{"compound": "CoNiPd6", "space_group": "P4/mmm, no. 123", "method": "r²SCAN", "magnetisation [T]": 0.54, "spin polarisation at Fermi level [%]": -69}